{"formula": "FeCo3Al2", "sg": "P-3m1", "xc": "DFT-r2SCAN", "formation energy per atom [eV atom⁻¹]": -0.41}
{"formula": "orthorhombic lead technetium oxide (Pb5Tc2O12)", "sg": "Cmcm, no. 63", "xc": "DFT-r2SCAN", "formation energy per atom [eV atom⁻¹]": -1.41}
{"formula": "tetragonal manganese iron boride (Mn2FeB2)", "sg": "P4/mbm, no. 127", "xc": "DFT-r2SCAN", "formation energy per atom [eV atom⁻¹]": -0.34}
{"formula": "triclinic magnesium hafnium zirconium oxide (Mg2Hf3Zr2O12)", "sg": "P-1, no. 2", "xc": "DFT-r2SCAN", "formation energy per atom [eV atom⁻¹]": -3.57}